Compound & System & Functional & Remark & Atoms-in-molecules (AIM) charge on Ir in the ground state [e] & Bader charge of Ir with the core hole (hole charge included) [e] \\
\hline
pristine iridium (111) substrate & surface Ir atom (bonded to 9 Ir, and to O of the adsorbate; 0.1 Å above the adsorbate-free surface's top heavy atom; one of 2 alike) beside the adsorbed product of the step H2O → OH* + H* (H2O dissociates at a bond to H), adsorbate coverage of 0.98 per nm² & r²SCAN on r²SCAN+rVV10 geometries & the product may have lower forms & 0.15 & -0.01 \\